Computed values

According to r²SCAN, the Al adatom on Al/Cu-terminated D513 Cu2Al3(10-10) (most stable termination, unreconstructed) (remark: not checked against measurements; this ideal face wouldn't be stable in equilibrium) has a ΔE_f^eff vs. stoichiometric bulk at 300 °C of -0.15 eV.

At the GGA-PBEsol level, the Al vacancy on Al/Ni-terminated CsCl-type NiAl(110) (ideal cut) (remark: not checked against measurements) shows a ΔE_f^eff vs. stoichiometric bulk at 300 °C of 1.71 eV.

According to r²SCAN, Sc_Al–V_Al defect complex in Al₃Sc in Pm3̄m, cubic (remark: this method missed its lab check on diffusion in compounds) has an effective formation energy at 300 °C and exact stoichiometry of 2.99 eV.

At the RPBE level, the Si adatom on Ni/Si-terminated L12 Ni3Si(100) (top atoms shifted to the lowest form found in the cut's own cell) (remark: not checked against measurements; uses lower magnetic states in which it wasn't relaxed) shows a ΔE_f^eff vs. stoichiometric bulk at 300 °C of 1.24 eV.

According to GGA-PBEsol, the Al adatom on Al-terminated C2/m CuAl(11-1) (top atoms shifted to the lowest form found in the cut's own cell, cell with β = 125°) (remark: not checked against measurements; its lowest form is Al vacancy plus 2 × Al adatom; a lower form of the defect may exist; this form of the face wouldn't be stable in equilibrium) has a ΔE_f^eff vs. stoichiometric bulk at 300 °C of -0.17 eV.

According to GGA-PBEsol, the V adatom on Al/V-terminated D022 Al3V(112) (ideal cut) (remark: not checked against measurements; its lowest form is V on Al's site plus Al adatom; uses lower magnetic states in which it wasn't relaxed; this ideal face wouldn't be stable in equilibrium) has a ΔE_f^eff vs. stoichiometric bulk at 300 °C of 1.67 eV.

According to GGA-PBEsol, W_Si–V_Si defect complex in W₅Si₃ in I4/mcm, tetragonal (remark: the same calculation in r2SCAN missed its lab check on diffusion in compounds) has an effective formation energy at 300 °C and exact stoichiometry of 1.47 eV.

At the GGA-PBEsol level, the Al adatom on Al-terminated D023 Al3Zr(101) (most stable termination, unreconstructed) (remark: not checked against measurements) shows a ΔE_f^eff vs. stoichiometric bulk at 300 °C of 0.57 eV.